Computed values

compound; space group; case; functional; remark; quadrupole coupling eQVzz/h of ⁶⁷Zn [MHz]; net spin on the atom (in its Voronoi cell) [electrons]
wurtzite ZnO; P63mc; C on O's site, charge +1, spin 3/2, about C3v symmetry, nucleus: Zn with 4 O at 1.97 Å, 3.24 Å from the atom with the most spin; DD-PBE0 on HSE06 geometries; this charge is never the stable one; -0.69; -0.001